At the r2SCAN level, Li3AgCl4 [R3m] shows a magnetization M of 0.00 μ_B/atom.
When Zr (α (hcp), P63/mmc) is measured, the mean surface energy is 1.9 J/m². At the r2SCAN level, a (100)-oriented body-centered cubic Zr surface shows a surface energy σ of 1.50 J m⁻².
According to r2SCAN, La3Zr2N6 [I4/mmm] has a density ρ of 6.34 g/cm3, a ΔE vs. competing phases of 93 meV per atom, a cohesive energy (E_coh) of 6.26 eV per atom and a DOS at the Fermi level of 0.26 per eV per atom.
According to r2SCAN, a (0001)-oriented HfTl surface [P-3m1] has a surface energy σ of 0.24 J m⁻².
According to a learned potential, at 300 K with vibrations, on a structure that the potential relaxed and DFT didn't, PrNi4In [F-43m] has a vibrationally corrected equilibrium volume at 300 K (machine learning interatomic potential) of 15.04 Å³ per atom.
Experiment gives NbS2Cl2 (C2/m) a density of 3.45 g/cm³ (monoclinic, X-ray density). According to r²SCAN+rVV10, NbS2Cl2 [C2/m] has a density ρ of 3.50 g/cm3, a ΔE vs. competing phases of -52 meV per atom and a cohesive energy (E_coh) of 4.39 eV per atom.
According to r2SCAN, a (110)-oriented NdGaSi surface [I41md] has a work function of 3.69 eV.
At the r2SCAN level, Tl2BeSiO4 [R3] shows a density ρ of 7.99 g/cm3, a ΔE vs. competing phases of 61 meV per atom and a cohesive energy (E_coh) of 5.14 eV per atom.
At the r2SCAN level, Li2Al3SbO8 [R-3m] shows a density ρ of 4.20 g/cm3, a ΔE vs. competing phases of 28 meV per atom and a cohesive energy (E_coh) of 5.48 eV per atom.
At the r²SCAN hyperfine tensors in a cluster-correlation expansion (single nuclei) level, the singly negative NV centre in zinc-blende SiC with a lattice strain of (+1, +1, 0)% and a nuclear spin bath of 2.4% ¹³C and 1.05% ²⁹Si shows a Ramsey dephasing time of 1.05 µs.
At the r2SCAN level, AlAcO3 [Pm-3m] shows a density ρ of 8.70 g/cm3, a ΔE vs. competing phases of -112 meV per atom and a cohesive energy (E_coh) of 6.72 eV per atom.
Experiment gives TaSe2 (α) a density of 8.6 g/cm³. At the r²SCAN+rVV10 level, 6R-TaSe2 shows a density ρ of 8.45 g/cm3, a cohesive energy (E_coh) of 5.51 eV per atom and a DOS at the Fermi level of 0.51 per eV per atom.